Simulation summary

| Formula | Symmetry | System | Functional | Remark | Formation enthalpy [eV] |
|---|---|---|---|---|---|
| CePt4B | P6/mmm, hexagonal | neutral V_{Ce} (18-fold site), 36-site supercell, all Δμ = 0 relative to the elemental phases | PET-OMat-S (machine-learned potential) | - | 3.46 |
| CaLaPt4 | F-43m, cubic | neutral Ca_{La}, 24-site supercell, all Δμ = 0 relative to the elemental phases | MS1 | doubtful: it includes the strain energy of another functional's geometry | 0.78 |
| Ta4CN | C2/m, monoclinic | neutral V_{C}, 36-site supercell, all Δμ = 0 relative to the elemental phases | PET-OMat-S (machine-learned potential) | - | 2.32 |
| Sc4As3Se | Pm-3m, cubic | neutral O_{i}, 32-site supercell, all Δμ = 0 relative to the elemental phases | SevenNet-l3i5 (machine-learned potential) | - | -2.55 |
| GaAl3P2As2 | R3m | neutral P-on-Al antisite (next to 3 As and 1 P), 32-atom cell, from the pure elements | AM05 | doubtful: it includes the strain energy of another functional's geometry | 2.45 |
| YSc4AlN6 | P2/m, monoclinic | neutral V_{Sc} (site 2 of 2), 24-site supercell, all Δμ = 0 relative to the elemental phases | r²SCAN | - | 9.24 |
| ordered Sn0.5Si3.5Ge3C | Imm2, orthorhombic | neutral Sn_{Si} (next to 2 C and 2 Ge), 32-site supercell, all Δμ = 0 relative to the elemental phases | AM05 | doubtful: it includes the strain energy of another functional's geometry | -0.57 |
| La2SnGe2 | P4/mbm, tetragonal | neutral La_{Sn}, 30-site supercell, all Δμ = 0 relative to the elemental phases | r2SCAN+D3(BJ)-ATM | doubtful: it includes the strain energy of another functional's geometry | 0.08 |
| CsBiO2 | C2/c, monoclinic | neutral Cu_{i}, 32-site supercell, all Δμ = 0 relative to the elemental phases | GGA-PBEsol | - | 1.98 |
| LaCuAlSi2 | I-4m2, tetragonal | neutral La_{Al}, 25-site supercell, all Δμ = 0 relative to the elemental phases | GGA-PBEsol | - | 1.94 |
| Mo6IrCu | Pm-3, cubic | neutral Mo_{Ir}, 32-site supercell, all Δμ = 0 relative to the elemental phases | r2SCAN+SOC | doubtful: it includes the strain energy of another functional's geometry | 0.99 |
| Hf3Si2 | P4/mbm | neutral Hf interstitial, 30-atom cell, Hf-rich | DFT-LDA | doubtful: it includes the strain energy of another functional's geometry | 4.31 |
| ordered ScP0.25As0.25Sb0.5 | P2/m, monoclinic | neutral As_{P}, 32-site supercell, all Δμ = 0 relative to the elemental phases | BEEF-vdW | doubtful: it includes the strain energy of another functional's geometry | 0.27 |
| Fe6Ga2B | P31m, trigonal | neutral Fe_{Ga}, 27-site supercell, all Δμ = 0 relative to the elemental phases | HSE | doubtful: it includes the strain energy of another functional's geometry | 0.55 |
| K2BaTa3O9 | P-3m1, trigonal | neutral Ba_{i}, 30-site supercell, all Δμ = 0 relative to the elemental phases | DFT-LDA | doubtful: it includes the strain energy of another functional's geometry | 2.83 |
| K2Y4Cu4Se9 | C2/m, monoclinic | neutral V_{Cu} (5-fold site), 38-site supercell, all Δμ = 0 relative to the elemental phases | GGA-PBEsol | doubtful: it relaxed to a cell whose proportions differ from the given one's by over 8% | 0.40 |
| BaMgAuAg | R3m, rhombohedral | neutral V_{Mg}, 32-site supercell, all Δμ = 0 relative to the elemental phases | GGA-PBEsol | - | 1.33 |
| ordered WS0.25Te1.75 | Pm, monoclinic | neutral W_{i}, 24-site supercell, all Δμ = 0 relative to the elemental phases | rVV10 | - | 3.54 |
| Ba4SrB3N6 | Im-3m, cubic | neutral V_{Ba}, 28-site supercell, all Δμ = 0 relative to the elemental phases | GGA-PBEsol | - | 0.05 |
| SrCuTeO6 | P312, trigonal | neutral Li_{i}, 27-site supercell, all Δμ = 0 relative to the elemental phases | r2SCAN+D3(BJ) | - | -4.19 |
| HfZrTiPd2Ni2As4 | Pm, monoclinic | neutral V_{Hf}, 44-site supercell, all Δμ = 0 relative to the elemental phases | AM05 | doubtful: it includes the strain energy of another functional's geometry | 3.47 |
| MnVP2O8F2 | P-1, triclinic | neutral Mn_{P}, 28-site supercell, all Δμ = 0 relative to the elemental phases | GGA-PBEsol | - | 3.26 |
| Fr2AgAuCl6 | I4/mmm, tetragonal | neutral V_{Cl} (next to 1 Ag), 30-site supercell, all Δμ = 0 relative to the elemental phases | BEEF-vdW | doubtful: it includes the strain energy of another functional's geometry | 1.44 |
| B4PAs2Sb | R3m, rhombohedral | neutral V_{As} (site 1 of 2), 32-site supercell, all Δμ = 0 relative to the elemental phases | MACE-MPA-0 (machine-learned potential) | doubtful: the cell, or its vacuum, may be too small for this result | 2.84 |
| K4H3F | I4/mmm, tetragonal | neutral V_{K} (next to 2 F and 4 H), 32-site supercell, all Δμ = 0 relative to the elemental phases | mBEEF | doubtful: it includes the strain energy of another functional's geometry | 3.47 |
| La2Pd5Si2 | P4/mmm | neutral Pd-on-La antisite (12-fold site), 36-atom cell, from the pure elements | r²SCAN | - | 2.64 |
| Ta4AlSi | P4/mcc, tetragonal | neutral V_{Ta}, 24-site supercell, all Δμ = 0 relative to the elemental phases | HSE | doubtful: it includes the strain energy of another functional's geometry | 3.57 |
| PtPd5Ag4 | P4/mmm | neutral Pt vacancy, 40-atom cell, from the pure elements | GGA-PBEsol | - | 1.14 |
| Y8CoIn3 | P63mc, hexagonal | neutral Co_{In}, 24-site supercell, all Δμ = 0 relative to the elemental phases | GGA-PBEsol | - | 1.68 |
| W2IrPt | P4/mmm, tetragonal | neutral Pt_{W}, 36-site supercell, all Δμ = 0 relative to the elemental phases | PET-OMat-S (machine-learned potential) | - | 0.23 |
| Sc6PtSe2 | P-62m, hexagonal | neutral Pt_{Sc} (4-fold site), 27-site supercell, all Δμ = 0 relative to the elemental phases | PET-OMat-S (machine-learned potential) | - | -0.88 |
| Zr4N | Pm-3m | neutral Zr vacancy (12-fold site), 40-atom cell, N-rich | PET-MAD-S 1.6 (machine-learned potential) | - | 0.76 |